DFT results

Ca2 S3 Sn1 (#164) / PBEsol (remark: doubtful) / lowest optical phonon at the zone centre (negative if imaginary): 64.19 cm⁻¹
Br3 Cl1 S4 Zr2 (#1) / r2SCAN+D3(BJ) / hole mass (harmonic mean over directions): 1.866 m_e
CuGeP2 (I-42d) / LDA / volume: 18.0 Å³/atom
B1 Hf2 (#166) / PBEsol / density of states within about 0.2 eV of the Fermi level: 0.520 states/eV per atom